With Hartree-Fock, we obtain for Ca2Ti2SnO8 [No. 12] a computed Eg of 13.80 eV.

Calculations on KCd2InSe4 [No. 121] (+2% (001) biaxial strain) with r²SCAN (remark: without LO-TO splitting) yield a maximum zone-center phonon frequency (no LO-TO splitting) of 220 cm-1.

Calculations on SrPdO3 [No. 12] (keeping the BaPdO3 lattice) with PBEsol0 yield a computed smallest direct gap of 4.102 eV.

With SevenNet-0+D3(BJ) (machine-learned potential), we obtain for PbBrI [No. 166] a lowest q = 0 optical phonon frequency ν_opt (minus sign if imaginary) of 15.34 cm-1.